{"formula": "CsP4F13", "sg": "I-4, tetragonal", "xc": "SevenNet-l3i5 (machine-learned potential)", "remark": "without LO-TO splitting", "highest zone-center phonon [cm⁻¹]": 788}
{"formula": "MnFe2Co", "sg": "P-6m2", "xc": "PET-OMat-S (machine-learned potential)", "remark": "without LO-TO splitting", "highest zone-center phonon [cm⁻¹]": 278}
{"formula": "Ti3Sn", "sg": "Pm-3m, cubic", "case": "under uniaxial strain of +1.5% in the [001] direction", "xc": "SevenNet-l3i5 (machine-learned potential)", "remark": "without LO-TO splitting", "highest zone-center phonon [cm⁻¹]": 189}
{"formula": "PbSn4S5", "sg": "I4/mmm", "xc": "PBEsol", "remark": "without LO-TO splitting", "highest zone-center phonon [cm⁻¹]": 219}